DFT results

- Y6Zn5Al (space group Cmmm): r2SCAN electronic density of states at the Fermi level N(E$_F$) 0.86 per eV per atom
- Y2MnAg (space group P4/mmm): r2SCAN ε$_2$^inter(3 eV) 8.8, ε$_2$^inter(5 eV) 5.1